Computed values

PBEsol on r2SCAN geometries predicts that Al on Hf's site (3.3 Å into the monoclinic HfO2(010) from the electrode's outer plane; nearest its centre are Al at 0.0 Å, O at 1.8 Å and O at 1.8 Å) in a stack of MIM structure with a monoclinic HfO2(010) dielectric and TiN(001) electrodes (remark: atoms' shifts narrowly missed their lab check; one small model of the interface; the stack has a lower, rebuilt form) has a defect-induced initial-state ΔEB(Hf 4f) for one atom at a distance of 3.0 Å from the defect center of -0.02 eV, a defect-induced initial-state ΔEB(Hf 4f) for one atom at a distance of 3.3 Å from the defect center of -0.06 eV, a defect-induced initial-state ΔEB(Hf 4f) for one atom at a distance of 3.4 Å from the defect center of -0.12 eV, a defect-induced initial-state ΔEB(O 1s) for one atom at a distance of 3.4 Å from the defect center of -0.31 eV, a defect-induced initial-state ΔEB(N 1s) for one atom at a distance of 3.5 Å from the defect center of -0.20 eV and a defect-induced initial-state ΔEB(Ti 2p) for one atom at a distance of 3.5 Å from the defect center of 0.09 eV.
PBEsol on HSE06 geometries predicts that an O vacancy (charge 0; 2.9 Å into the amorphous HfO2 from the SiO2/HfO2 interface nearest the channel's upper face; nearest its centre are Hf at 2.1 Å, Hf at 2.1 Å and Hf at 2.2 Å) in a stack of HfO2 on Si(110) with an interfacial SiO2 layer (remark: atoms' shifts narrowly missed their lab check; one small model of the interface) has an initial-state Hf 4f core-electron binding energy shift (ΔCEBE) induced by the defect on one atom lying 2.1 Å from its centre, the lower in value of 2 classes at that radius of -0.22 eV, a defect-induced chemical shift of the hafnium 4f binding energy (initial state, one atom, higher-valued of 2 environments at 2.1 Å from the defect centre) of -0.07 eV, a defect-induced initial-state ΔEB(Hf 4f) for one atom at a distance of 2.2 Å from the defect center of -0.24 eV, a defect-induced initial-state ΔEB(O 1s) for one atom at a distance of 2.4 Å from the defect center of 0.06 eV, a defect-induced initial-state ΔEB(Hf 4f) for one atom at a distance of 2.5 Å from the defect center of -0.20 eV and an initial-state O 1s core-electron binding energy shift (ΔCEBE) induced by the defect on one atom lying 2.6 Å from its centre, the lower in value of 2 classes at that radius of -0.02 eV.
PBEsol on HSE06 geometries gives interstitial H (charge -1; 1.8 Å into the amorphous SiO2 from the interface; nearest its centre are H at 0.0 Å, Hf at 1.8 Å and O at 2.6 Å) in a stack of amorphous HfO2 film on amorphous SiO2 (remark: atoms' shifts narrowly missed their lab check; one small model of the interface) a defect-induced initial-state ΔEB(Hf 4f) for one atom at a distance of 1.8 Å from the defect center of -0.83 eV, a defect-induced O 1s XPS binding energy shift in the initial-state approximation for an atom located 2.6 Å from the center of the defect, ranked 3rd of the 3 types there in descending order of value of -0.66 eV, an initial-state O 1s binding-energy shift caused by the defect, mean over 2 atoms 2.6 Å from the defect's centre, the 2nd highest in value of 3 sorts there of -0.28 eV, a defect-induced chemical shift of the oxygen 1s binding energy (initial state, one atom, highest value among 3 environments at 2.6 Å from the defect centre) of -0.09 eV, a defect-induced initial-state ΔEB(Si 2p) for one atom at a distance of 2.8 Å from the defect center of -0.11 eV and a defect-induced initial-state ΔEB(O 1s) for one atom at a distance of 3.1 Å from the defect center of -0.34 eV.